DFT results

DFT-r2SCAN gives W3As4 in I4/mmm a lowest optical phonon frequency at Γ (imaginary shown as negative) of 32.64 cm^-1.
DFT-r2SCAN gives Zn4SeS2Te in I-4, No. 82 (biaxially strained by -2% in the (100) plane) a lowest optical phonon frequency at Γ (imaginary shown as negative) of 73.03 cm^-1, an ε∞ (isotropic average) of 6.358 and a n∞ (orientational average) of 2.522.